Simulation summary

PET-OMat-S (machine-learned potential) predicts that rhombohedral B2Ga2Al3As7 [R3m] has a formation energy per atom of -0.1 eV atom⁻¹.
PET-MAD-S 1.6 (machine-learned potential) predicts that Na3BiSb2Te6 [C2/m] has a formation energy per atom of -0.6 eV atom⁻¹.